Simulation summary

elemental silicon, Crᵢ-Al(Si) pair, charge +1, Cs but nearly C3v symmetry, atom: the defect's Al, with 4 Si and 1 Cr as neighbours / r²SCAN (remark: a nearby empty level may soften the modes too much) / highest local vibrational mode (LVM) frequency with only this atom allowed to move 438 cm^-1 / Einstein wavenumber along the intermediate principal axis (all other atoms fixed) 269 cm^-1 / ν̃_E (softest axis, all other atoms fixed) 221 cm^-1 / highest single-atom vibrational wavenumber in a 64-site cell with one k-point and all other atoms frozen 445 cm^-1
monoclinic ZrO2 (P21/c), Al on Zr's site next to C on O's site, charge +2, at a 3-fold site of O, C1 symmetry, atom: the defect's Al, with 4 O and 1 C as neighbours / r²SCAN / highest local vibrational mode (LVM) frequency with only this atom allowed to move 547 cm^-1 / Einstein wavenumber along the intermediate principal axis (all other atoms fixed) 439 cm^-1 / ν̃_E (softest axis, all other atoms fixed) 389 cm^-1
4H-carborundum (P6₃mc), B(Si)-B(Si) pair, 4H polytype, charge -1, C1 symmetry, atom: the defect's B with the longer distance to its nearest C, with 4 C as neighbours / r²SCAN / highest local vibrational mode (LVM) frequency with only this atom allowed to move 688 cm^-1 / Einstein wavenumber along the intermediate principal axis (all other atoms fixed) 620 cm^-1 / ν̃_E (softest axis, all other atoms fixed) 538 cm^-1
monoclinic gallium sesquioxide, point defect S(O), charge +2, at a 3-fold site of O, C1 symmetry, atom: the defect's S, with 1 O and 3 Ga as neighbours / r²SCAN / highest local vibrational mode (LVM) frequency with only this atom allowed to move 454 cm^-1 / Einstein wavenumber along the intermediate principal axis (all other atoms fixed) 413 cm^-1 / ν̃_E (softest axis, all other atoms fixed) 297 cm^-1